1. amorphous In-Zn-O with In:Zn = 1:1, Zn atom (bonded to 5 O; to 4 O without the defect; 2.73 Å from the defect) at interstitial H (charge -1; as a hydroxyl; nearest metals Zn at 2.4 Å, Zn at 2.6 Å, Zn at 2.7 Å, Zn at 2.7 Å and Zn at 2.9 Å): r²SCAN (remark: such values missed their lab check; a learned potential made the glass; it may ionize in a larger cell; metals trap two of the electrons, and in HSE06 such forms are almost never as stable as charge +1; includes a lasting rearrangement of the glass) nuclear quadrupole coupling constant C_Q of ⁶⁷Zn 16.6 MHz, η (EFG) 0.81
2. 4H-SiC, Si vacancy, 4H polytype, charge -1, spin 3/2, on the hexagonal site of Si, about C3v symmetry, nucleus: Si with 4 C at 1.89 Å, 4.66 Å from the atom with the most spin, mean of 3 alike: HSE (remark: the isotropic part lacks core polarization) ²⁹Si A-tensor principal component of least magnitude -1.03 MHz, intermediate-magnitude principal value of the ²⁹Si hyperfine tensor -1.07 MHz, ²⁹Si HF tensor principal value A_ii (largest in magnitude) -1.89 MHz
3. gas-phase formation of Ru(SiH3)Cl(CO)3 and HCl from RuCl2(CO)3 and SiH4 by silylation: CCSD(T)//ωB97X-D3(BJ) (remark: not checked against measurements; its basis overbinds saddles with such heavy atoms, so the barrier is probably too low) singlet TS enthalpy relative to isolated reactants (T = 298 K) -6.6 kJ/mol
4. amorphous oxide with a metal composition of In:Ga:Zn = 5:1:3, O atom (of those within 4 Å) whose 1s level changes most at an O vacancy holding one H (charge -1; with two electrons trapped on metals): LAK on r2SCAN geometries (remark: such values missed their lab check; a learned potential made the glass; most sites may ionize in a larger cell; most sites are probably less stable than at charge +1) mean abs(C_Q) of ¹⁷O over 6 sites 3.26 MHz, minimum magnitude of the ¹⁷O quadrupolar coupling constant C_Q over 6 sites 2.05 MHz, highest absolute value of C_Q(¹⁷O) across 6 sites 4.76 MHz, variability (1 SD) in the magnitude of the ¹⁷O QCC (C_Q) across 6 sites 1.16 MHz
5. HfO2(-111) (monoclinic, clean surface), Cl atom (in Cl2Hf; bonded to Hf) of the adsorbed product of the step HfCl3* → HfCl2* + Cl* (earlier: HfCl4 dissociates at its bond to Cl), areal coverage of 0.76 per square nanometer: r2SCAN+rVV10 (remark: the product may have lower forms) bond distance R(Cl–Hf) 2.33 Å, height above the topmost non-hydrogen atom of the adsorbate-free surface 3.3 Å
6. gaseous PtF6, name: platinum hexafluoride: B2GP-PLYP-D3(BJ)//ωB97X-D3(BJ) (remark: not checked against measurements; includes a large, rough spin-orbit shift) VIE 13.15 eV
7. isolated Co adatom at the A step of stepped Cu(111) (square microfacet): transition-state theory on RPBE with r2SCAN+rVV10's prefactor (remark: the same calculation in r2SCAN+rVV10 missed its lab check on barriers; the prefactor is assumed, and may be tenfold off) exchange-mediated step-descent rate per path, 25 °C 1.4e+07 s⁻¹, exchange-mediated step-descent rate per path, 100 °C 1.4e+08 s⁻¹, exchange-mediated step-descent rate per path, 250 °C 2.1e+09 s⁻¹, exchange-mediated step-descent rate per path, 400 °C 9.2e+09 s⁻¹
8. quartz (SiO2) (P3221), Zn-on-Si substitution, charge -1, spin 1/2, about C2 symmetry, nucleus: O with 1 Si at 1.59 Å and 1 Zn at 1.86 Å, with the most spin, mean of 4 alike: r2SCAN on HSE06 geometries (remark: the sign means little, as η is near 1) ¹⁷O quadrupole coupling constant 4.21 MHz
9. substitutional titanium (Ti_Hf) near the interface in an amorphous HfO2-on-SiO2 stack, both layers amorphous, a-HfO2 side, 0.4 Å from interface 2, site with 7 O nearest neighbors: r²SCAN (remark: one site in one model; a metastable level in HSE06; the glass itself may hold the carrier; not converged with the cell's size; the same calculation in HSE06 missed its lab check) trap energy E_T − E_V for the -1/-2 transition, with respect to the a-HfO2 valence band 3.92 eV
10. amorphous InGaZnO4, O atom (bonded to 2 In and 1 Ga; 2.87 Å from the defect) at an O vacancy holding one H (charge +1; as H on metal; the missing O was bonded to 2 In and 1 Ga; nearest metals Ga at 1.9 Å, In at 2.1 Å, In at 2.7 Å, In at 3.5 Å and In at 3.6 Å): LAK on r2SCAN geometries (remark: such values missed their lab check; a learned potential made the glass) ¹⁷O C_Q 5.01 MHz
11. wurtzite Ga0.75Sc0.25N with compensating vacancies on 4.17% of the cation sites and compensating vacancies on 4.17% of the N sites, stress-free, one quasi-random Ga34Sc12N46 cell, single domain: r2SCAN+rVV10 (remark: not checked against measurements) elastic constant C11 248 GPa, elastic constant C12 105 GPa, elastic constant C13 87 GPa, elastic constant C33 244 GPa, elastic constant C44 61 GPa
12. amorphous oxide with a metal composition of In:Ga:Zn = 2:1:1, O atom (neighbours Zn at 1.93 Å (which has 4 O), In at 2.09 Å (6 O), In at 2.13 Å (5 O); 2.47 Å from the defect) at interstitial H (charge -1; as H on metal; nearest metals In at 1.8 Å, In at 2.3 Å, Zn at 2.4 Å, Zn at 3.0 Å and Zn at 3.1 Å): HSE06 on r2SCAN geometries (remark: such values missed their lab check; a learned potential made the glass; usually not the lowest form at this charge) ¹⁷O C_Q 4.97 MHz, η (EFG) 0.23
13. dissociative electron capture by gaseous PO(OH) to form the PO⁻ anion and neutral OH: CCSD(T)//ωB97X-D3(BJ) (remark: not checked against measurements) thermochemical threshold at 0 K 3.66 eV
14. peroxo species hosting self-trapped holes (charge state +2) in the amorphous phase of Ga2O3, Fermi level at the conduction band minimum, against the perfect film: r²SCAN (remark: a learned potential made the glass; not checked against measurements, and a related check on crystals missed) standard deviation over sites at the top of the valence band of the formation energy (charge +2) 0.42 eV
15. free-standing Hf0.5Zr0.5O2 slab (parent phase: tetragonal P42/nmc, orientation: (110), cation layers: 6), cations ordered in alternating Hf and Zr planes, 2 HF added to each face of the 26 Å² surface cell, Miller indices for a 3.6 × 3.6 × 5.2 Å cell: one-shot HSE06 on r2SCAN+rVV10 orbitals and geometries (remark: not checked against measurements) energy of the uncleaved crystal above the bulk monoclinic phase (space group P21/c) 125.9 meV per cation
16. hexagonal ZnO (P63mc), wurtzite phase, under pure shear stress on the (11-22) plane in the [11-2-3] direction: GGA-PBEsol (remark: the same calculation in r2SCAN missed its lab check) theoretical shear strength at the first true-stress peak 5.82 GPa